DFT results

compound	space group	theory	result
La5Si2Te	I4/mcm	DFT (r2SCAN)	La 5d orbital occupancy per atom 2.3; band center ε_5d − E_F of occupied La states -1.62 eV; La 4f orbital occupancy per atom 0.1; band center ε_4f − E_F of occupied La states -1.39 eV; Si 3p orbital occupancy per atom 2.8; band center ε_3p − E_F of occupied Si states -2.05 eV
Ni2HfSb (nickel hafnium antimonide)	P6_3/mmc	DFT (r2SCAN)	Sb 5p orbital occupancy per atom 3.7; band center ε_5p − E_F of occupied Sb states -4.55 eV
C12H13N3O2S	P-1	r2SCAN+rVV10	N 2p orbital occupancy per atom 3.8; centroid of the occupied N 2p PDOS (E_VBM = 0) -5.13 eV; S 3p orbital occupancy per atom 1.4; centroid of the occupied S 3p PDOS (E_VBM = 0) -7.87 eV
intermetallic TiV5W4	P4/mmm	DFT (r2SCAN)	Ti 3d orbital occupancy per atom 2.9; band center ε_3d − E_F of occupied Ti states -1.23 eV; V 3d orbital occupancy per atom 3.9; band center ε_3d − E_F of occupied V states -1.54 eV; W 5d orbital occupancy per atom 5.1; band center ε_5d − E_F of occupied W states -2.20 eV
intermetallic Sc4FeRh5	P4/mmm	DFT (r2SCAN)	Sc 3d orbital occupancy per atom 1.8; band center ε_3d − E_F of occupied Sc states -2.75 eV; Fe 3d orbital occupancy per atom 6.4; band center ε_3d − E_F of occupied Fe states -4.24 eV; Rh 4d orbital occupancy per atom 8.4; band center ε_4d − E_F of occupied Rh states -2.98 eV
Sr3InN (strontium indium nitride)	C2/m	r2SCAN+rVV10	In 5s orbital occupancy per atom 1.5; band center ε_5s − E_F of occupied In states -5.13 eV; In 5p orbital occupancy per atom 2.9; band center ε_5p − E_F of occupied In states -1.09 eV; N 2p orbital occupancy per atom 4.8; band center ε_2p − E_F of occupied N states -1.77 eV
LiCrO2 (lithium chromium oxide)	Fd-3m	r2SCAN+U	Cr 3d orbital occupancy per atom 4.1; centroid of the occupied Cr 3d PDOS (E_VBM = 0) -2.36 eV; O 2p orbital occupancy per atom 5.1; centroid of the occupied O 2p PDOS (E_VBM = 0) -3.64 eV
SrPd2AuGe (strontium palladium gold germanide)	P4/nmm	DFT (r2SCAN)	Pd 4d orbital occupancy per atom 9.4; band center ε_4d − E_F of occupied Pd states -2.87 eV; Au 5d orbital occupancy per atom 9.7; band center ε_5d − E_F of occupied Au states -4.95 eV; Ge 4s orbital occupancy per atom 1.5; band center ε_4s − E_F of occupied Ge states -9.05 eV
TlPuS2 (thallium plutonium sulfide)	P6_3/mmc	r2SCAN+rVV10	S 3p orbital occupancy per atom 4.5; centroid of the occupied S 3p PDOS (E_VBM = 0) -3.25 eV
Ba6Bi3Sb (barium bismuth antimonide)	P2_1/c	r2SCAN+rVV10	Ba 5p orbital occupancy per atom 6.0; centroid of the occupied Ba 5p PDOS (E_VBM = 0) -13.42 eV; Bi 6s orbital occupancy per atom 1.9; centroid of the occupied Bi 6s PDOS (E_VBM = 0) -9.15 eV; Bi 6p orbital occupancy per atom 4.9; centroid of the occupied Bi 6p PDOS (E_VBM = 0) -0.60 eV
PtAg2Zn6	C2/c	DFT (r2SCAN)	Pt 5d orbital occupancy per atom 9.4; band center ε_5d − E_F of occupied Pt states -3.75 eV; Ag 4d orbital occupancy per atom 9.9; band center ε_4d − E_F of occupied Ag states -5.66 eV; Zn 3d orbital occupancy per atom 10; band center ε_3d − E_F of occupied Zn states -7.92 eV
intermetallic ZrPd7Al2	I4/mmm	DFT (r2SCAN)	Zr 4d orbital occupancy per atom 2.7; band center ε_4d − E_F of occupied Zr states -3.26 eV; Pd 4d orbital occupancy per atom 9.3; band center ε_4d − E_F of occupied Pd states -3.40 eV; Al 3p orbital occupancy per atom 2.0; band center ε_3p − E_F of occupied Al states -3.59 eV